{"compound": "TiSnTe", "space_group": "P4/nmm", "system": "lattice fixed to that of ZrSnTe", "method": "PBEsol+DMFT", "largest persistent d-electron local moment in the paramagnet [μ_B]": 0.218, "largest instantaneous d-electron local moment [μ_B]": 1.667, "quasiparticle mass enhancement factor m*/mb": 1.265}
{"compound": "Rb2CaThSe4", "space_group": "P2/m", "method": "DFT-r2SCAN", "electron band mass [m₀]": 0.77}
{"compound": "MgPb2SnTe4", "space_group": "C2/m", "method": "HISS+SOC", "theoretical bandgap energy [eV]": 0.44}
{"compound": "ordered CuIn0.5Ga0.5S2", "space_group": "I-42m", "method": "DFT-HSE06", "theoretical bandgap energy [eV]": 1.43}
{"compound": "SrAgIn2Sn", "space_group": "I4mm", "method": "DFT-r2SCAN", "theoretical bandgap energy [eV]": 0.00}
{"compound": "Rb2TiCl4Br2", "space_group": "I4/mmm", "method": "r2SCAN+rVV10", "theoretical direct gap Eg,dir [eV]": 2.022}
{"compound": "TaRu2Al", "space_group": "Fm-3m", "system": "lattice fixed to that of TaCo2Al", "method": "SCAN", "near-Fermi-level density of states (DOS, window half-width ≈ 0.2 eV) [states/eV per atom]": 0.030}
{"compound": "Hf3ZrCN3", "space_group": "Pm-3m", "method": "SevenNet-l3i5 (machine-learned potential)", "incompressibility [GPa]": 261}